DFT results

Compound & Space group & Case & Functional & Remark & Result \\
\hline
Mg₅Lu & No. 123 & - & r²SCAN & - & N(E) within ~0.2 eV of E_F 0.404 states/eV per atom \\
AgCuBi & No. 139 & uniaxial strain ε = +2.4% along [100] & r²SCAN & - & N(E) within ~0.2 eV of E_F 0.432 states/eV per atom; strain energy per atom 2.493 meV/atom; uniaxial tensile stress (negative in compression) 1.619 GPa \\
Ta₃Mo₅ & No. 155 & - & TM & - & N(E) within ~0.2 eV of E_F 0.806 states/eV per atom \\
Pd₃Au₃In₂ & No. 47 & ε = -1.5% along [001], all other strain components zero & AM05 & doubtful: the k-mesh, or the interpolation on it, may be too coarse & N(E) within ~0.2 eV of E_F 0.375 states/eV per atom \\